Simulation summary

* Mg3Ir2PtIn3 (space group P-62m): GGA-PBEsol lowest ω_opt(Γ) (< 0 if imaginary) 72.01 cm⁻¹